## gas-phase reaction [Nb(NH2)5]2 → 2 Nb(NH2)5
r2SCAN-D4//PBE0-D3(BJ) results
remark: not checked against measurements
dissociation enthalpy at 298 K: 113.9 kJ mol⁻¹

## clean Si(100)-p(2×2) with buckled dimers, C atom (in C4H10Al; bonded to 2 H, C and Al; one of 2 alike) of reacted AlEt3 (split into C4H10Al (on Si) and C2H5 (on Si)), 0.85 nm⁻² coverage
HSE06 ΔSCF on r2SCAN+rVV10 geometries results
remark: its lab check passed, but had no case like this; other products may be lower
C 1s XPS peak position on a binding-energy scale zeroed at the adsorbate-free surface's vacuum level and calibrated with one measured line: 288.12 eV

## HfZrO4 (Pc), Au_{Hf} defect, ordered alloy, ground-state structure in each charge state
DFT (r2SCAN) results
remark: not checked against measurements
lowest eigenvalue of the elastic dipole tensor in charge state +1, with the Fermi level at the VBM (positive for lattice expansion): -3.2 eV
elastic dipole tensor, middle principal component, q = +1, E_F at VBM, positive if the defect expands the lattice: 4.4 eV
P_max(q = +1, E_F = E_VBM), largest eigenvalue of the elastic dipole tensor (positive = expansion): 10.3 eV

## Cu5Sn2S7 (C2), r2SCAN structure, axes b < c < a
PBEsol + Boltzmann transport with a constant mean free path results
remark: not checked against measurements
three-axis-averaged transverse orbital Δρ/ρ(0) at Bℓ = 100 T nm (ℓ the mean free path): 1.8 %
three-axis-averaged transverse orbital Δρ/ρ(0) at Bℓ = 1000 T nm (ℓ the mean free path): 41 %
three-axis-averaged longitudinal orbital magnetoresistance at Bλ = 100 T·nm: 1.1 %
three-axis-averaged longitudinal orbital magnetoresistance at Bλ = 1000 T·nm: 24 %

## hydroxylated α-Al2O3(0001), with 15.3 bridging OH per nm², Si atom (in C8H11O2Si; bonded to 2 O and C, and to O of the surface) of the adsorbed product of the step O-H* + SiPh(OMe)3 → O-SiPh(OMe)2* + MeOH, coverage 0.73 per nm²
HSE06 ΔSCF on r2SCAN+rVV10 geometries results
remark: not checked against measurements; the product may have lower forms
core-level Si 2p3/2 binding-energy shift (relative to Si bonded to 3 O and C in gaseous SiPh(OMe)3): -0.82 eV

## gaseous CdMe⁻, singlet, anion of: methylcadmium
ωB97X-D3(BJ) results
Cd partial atomic charge (Hirshfeld): -0.46 e
q_Hirshfeld(CH₃): -0.54 e

## CH2CCHCCH adsorbed on the Al/Ir-terminated IrAl(110) surface
rev-vdW-DF2 results
remark: this method missed its lab check on binding energies
harmonic ΔG_ads at 200 °C, 10 Pa: -2.03 eV
harmonic ΔG_ads at 300 °C, 10 Pa: -1.70 eV
harmonic ΔG_ads at 400 °C, 10 Pa: -1.38 eV

## a-TiO2 (4.1 OH/nm²), reaction MoCl5 → MoCl4* + Cl* at a full inhibitor layer of trimethoxy(propyl)silane (bound by Si(nPr)(OMe)3 + H* → SiC5H13O2* + CH4O; 2.0 per nm²), supercell area 1.46 nm², p_gas = 10 Pa
transition-state theory on rev-vdW-DF2//r2SCAN+rVV10 results
remark: not checked against measurements; from a constrained structure, not a true saddle; one patch of a glass that a learned potential made; the product can fall back, so it assumes a further step that takes 1 s; the true top may be higher; with estimated vibrations
log10(r_net / s⁻¹) per site at 250 °C, competing reactions neglected: -3.2
log10(r_net / s⁻¹) per site at 400 °C, competing reactions neglected: -5.6
log10(r_net / s⁻¹) per site at 550 °C, competing reactions neglected: -7.2

## non-crystalline In–Ga–Zn oxide with [In]:[Ga]:[Zn] = 2:1:2, O atom (bonded to 2 Ga and 1 Zn at 1.81 to 1.93 Å), quenched, defect-free, sample ID 3
r2SCAN with semicore states results
remark: such values missed their lab check; a learned potential made the glass
¹⁷O quadrupolar coupling constant C_Q: 4.39 MHz

## a-SiO2 (4.1 OH/nm²), bis(ethylbenzene)molybdenum adsorbed on a full inhibitor layer of trimethoxy(propyl)silane (bound by Si(nPr)(OMe)3 + H* → SiC5H13O2* + CH4O; 2.8 per nm²), 1.45 nm² periodic slab model
transition-state theory on rev-vdW-DF2//r2SCAN+rVV10 results
remark: not checked against measurements; one patch of a glass that a learned potential made; the slab has a lower form; with estimated vibrations
log10 of the first-order rate constant for molecular desorption in s⁻¹ at 150 °C: 12.3

## amorphous In-Ga oxide (In:Ga = 1:5), O atom (bonded to 1 In and 2 Ga at 1.84 to 2.39 Å), defect-free, quenched sample 2
HSE06 on r2SCAN geometries results
remark: such values missed their lab check; a learned potential made the glass
¹⁷O quadrupolar coupling constant C_Q: 5.91 MHz

## O at the Σ13 (431) symmetric tilt grain boundary about [-111] in bcc Mo, lowest-energy site, one solute atom per 1.01 nm²
DFT (r2SCAN) results
smallest O-Mo spacing around the O solute: 2.06 Å
q_Bader of the O solute: -1.24 e
oxygen solute atomic volume from Voronoi analysis: 11.7 Å3

## MgO (Fm-3m), H_{i}-H_{i} complex, charge +1, spin 1/2, about D2h symmetry, nucleus: Mg with 6 O at 2.06 to 2.14 Å and 1 H at 2.31 Å, 2.14 Å from the atom with the most spin, mean of 4 alike
PBEsol on HSE06 geometries results
remark: this charge is never the stable one
²⁵Mg quadrupolar coupling constant C_Q: 1.55 MHz
net spin within the atom's Voronoi cell: -0.001 electrons

## germanium (100)-(2×1) surface with one OH group and one hydrogen atom per dimer and the groups lined up on one side of the row, band of the C-H stretch of CH2 bonded to C and N (the higher in wavenumber of 2 such; one mode per cell) at the reacting site after the step O-H* + Hf(NEtMe)4 → O-Hf(NEtMe)3* + HNEtMe, slab model with a cell area of 1.3 nm²
rev-vdW-DF2 results
remark: the product may have lower forms
average length of the stretching bonds: 1.106 Å

## gas-phase dissociative electron attachment e⁻ + Hf(iPr)Cl3 → Hf(iPr)Cl2 + Cl⁻
r2SCAN-D4//ωB97X-D3(BJ) results
remark: not checked against measurements
thermochemical threshold E_th(0 K): 1.89 eV

## the aqueous reaction HOCl + Ge(OH)2(SiH3)2 → HCl + Ge(OH)2(SiH3)(OSiH3), undissociated molecules at 1 mol/L in pure water, no explicit solvent
ωB97M-V/C-PCM//B3LYP-D4 results
remark: checked against only a few measurements
Gibbs free energy change for the reaction at 25 °C: -375.1 kJ mol⁻¹

## Y-substituted wurtzite Al0.67Sc0.33N (16.7% cation-site substitution), (0001)-oriented film at -1% biaxial strain, single Al24Sc16Y8N48 special quasirandom structure
DFT (PBEsol) results
remark: not checked against measurements
cell parameter a: 3.379 Å
unit-cell dimension along the c axis: 5.039 Å

## Ru(0001), with a quarter layer of O in hcp hollows (2×2), C atom (bonded to 3 C and Ru; one of 3 alike) of intact adsorbed (2,4-dimethylpentadienyl)(ethylcyclopentadienyl)ruthenium, coverage 0.99 per nm²
r2SCAN ΔSCF on r2SCAN+rVV10 geometries results
remark: not checked against measurements
core-level C 1s binding-energy shift (relative to C bonded to 3 C and Ru in gaseous Ru(EtCp)(dmpd), 1.42, 1.43, 1.50 and 2.23 Å from its heavy neighbours, after adding the adsorbate-free surface's work function): 0.41 eV
initial-state part of the C 1s shift (relative to C bonded to 3 C and Ru in gaseous Ru(EtCp)(dmpd), 1.42, 1.43, 1.50 and 2.23 Å from its heavy neighbours, after adding the adsorbate-free surface's work function): 2.03 eV
final-state (screening) part of the C 1s shift (relative to C bonded to 3 C and Ru in gaseous Ru(EtCp)(dmpd), 1.42, 1.43, 1.50 and 2.23 Å from its heavy neighbours, after adding the adsorbate-free surface's work function): -1.62 eV

## slab model of the orthorhombic Pca21 HfO2 (001) surface (free-standing, 12 cation layers), polar axis [001], positive face: F⁻ added, negative face: O → F, 1 each per 26 Å²
PBEsol on r2SCAN+rVV10 geometries results
remark: not checked against measurements; rough, as the bare film leaves this phase
E(modified film + released H2O) − E(bare film + consumed HF), per pair of charges added to the faces: -1.795 eV

## β-Ga2O3:Cl (C2/m, [Cl] = 9.5×10²⁰ cm⁻³, on 1.67% of O sites), periodic array of neutral dopants, site beside 3 Ga (1 of them tetrahedral), at the undoped r2SCAN lattice
DFT (r2SCAN) results
remark: not checked against measurements
SOC-induced change in E_F − E_CBM (undoped host, rigid-band approximation, same electron concentration): 0.000 eV

## am-Ga2O3, Ga atom (bonded to 5 O; 3.71 Å from the defect) at an O vacancy holding one H (charge -1; as H on metal; the missing O was bonded to 3 Ga; nearest metals Ga at 1.7 Å, Ga at 1.8 Å, Ga at 2.5 Å, Ga at 3.0 Å and Ga at 3.7 Å)
HSE06 on r2SCAN geometries results
remark: such values missed their lab check; a learned potential made the glass; metals trap two of the electrons, and in HSE06 such forms are almost never as stable as charge +1
⁷¹Ga quadrupole coupling constant (C_Q): 10.6 MHz

## amorphous InGaZnO4 with a low mass density of 4.75 g cm⁻³, O atom (bonded to 2 In, 1 Ga and 1 Zn; 2.84 Å from the defect) at an O vacancy holding two H (charge 0; as two H on metals; the missing O was bonded to 1 In and 3 Zn; nearest metals Zn at 1.9 Å, In at 2.0 Å, Zn at 2.1 Å, Zn at 2.9 Å and Zn at 3.1 Å)
DFT (r2SCAN) results
remark: not checked against measurements; a learned potential made the glass; with the core hole its sign may differ
O 1s binding energy shift without final-state effects, relative to the O average in the defect-free film: 0.18 eV
initial-state O 1s core-level shift (CLS) from the same atom's binding energy in the pristine structure: -0.16 eV

## Ge-S bond breaking by HBr(aq) in GeS2 modeled as a GeH2(OH)-SGeH3 cluster, 3 additional explicit water molecules, 1 M preassociated etchant, direct pathway without adduct formation
ωB97M-V/SMD//B3LYP-D4 results
remark: this method missed its lab check; the change with temperature is unreliable
overall free-energy barrier ΔG‡ (80 °C, largest climb from the reactants or any earlier minimum): 82.5 kJ mol⁻¹
log10 of the pseudo-first-order Eyring rate constant per bond in s⁻¹ at 80 °C and 1 mol/L preassociated etchant: 0.7

## a Si vacancy with added 2 H near the interface of SiO2 on the polar faces of 4H-SiC, 3.2 Å into the 4H-SiC from interface 1, the Si face, (0001), of 4H-SiC against SiO2
TASK results
remark: one site in one model; a broken-symmetry spin state; the same calculation in HSE06 missed its lab check
(0/-1) charge transition level above the VBM of 4H-SiC: 1.07 eV